DFT results

PBEsol+DMFT predicts that Ta2V2C3 in P-1 has a maximum dynamically screened moment of a d shell in the paramagnetic state of 0.174 Bohr magnetons, a largest instantaneous d-electron local moment of 1.762 Bohr magnetons and a quasiparticle mass enhancement factor m*/mb of 1.164.
GAM gives substitutional Gd on the Y site (Gd_{Y}) in scheelite-type YVO4 in I41/a (on 1 of 4 sublattice sites) a net spin magnetic moment per cell of 7 Bohr magnetons and a largest on-site spin moment of 6.764 Bohr magnetons.
r2SCAN+SOC predicts that substitutional Cd on the Sb site (Cd_{Sb}) (4-fold site) in Sr2Pd4PSb3 in P-4m2 (on 1 of 12 sublattice sites) (remark: doubtful: it includes the strain energy of another functional's geometry) has a substitution energy of 0.61 eV.
r2SCAN+SOC predicts that a neutral Al vacancy (V_{Al}) in Pt2CuAl in Pmmm (cell size N_atoms = 32) has a density of states within about 0.4 eV of the Fermi energy of 0.311 states/eV per atom.
HSE06 gives AgCu4 in P4/nmm a density of states within about 0.4 eV of the Fermi energy of 0.236 states/eV per atom.
r2SCAN gives a neutral W vacancy (V_{W}) (4-fold site) in AgBiW2O8 in C2/m (24-atom supercell, referenced to the pure elements) (remark: doubtful: the cell isn't fully relaxed) an energy of formation of 15.14 eV.
PBEsol predicts that Zr7TiCo2Ag6 in I4mm has a V/N of 17.8 Å^3/atom.
HSE06 predicts that neutral Hf on the Zr site (Hf_{Zr}) (site 2 of 2) in Hf3Zr2TaN6 in P3m1 (cell size N_atoms = 48) has a density of states within about 0.4 eV of the Fermi energy of 0.223 states/eV per atom.